Computed values

formula, symmetry, case, functional, remark, isotropic hyperfine interaction with the oxygen-17 nucleus [MHz], ¹⁷O dipolar hyperfine coupling T (A∥ = a_iso + 2T) [MHz]
α-quartz SiO₂, #154, "Si monovacancy adjacent to a H interstitial, charge +1, spin 1, about C1 symmetry, nucleus: O with 2 Si at 1.69 to 1.70 Å, part of the defect, 2.87 Å from the atom with the most spin", r²SCAN on HSE06 geometries, in a test radical the isotropic part was over 25% off the all-electron value, 1.09, -0.22
monoclinic HfO2, P21/c, "C on O's site next to N on O's site, charge +2, spin 1/2, on the O site with 3 Hf at a mean 2.08 Å and the O site with 3 Hf at a mean 2.08 Å, about C1 symmetry, nucleus: O with 4 Hf at 2.12 to 2.25 Å, 2.59 Å from the atom with the most spin", r²SCAN on HSE06 geometries, in a test radical the isotropic part was over 25% off the all-electron value, -14.7, -3.08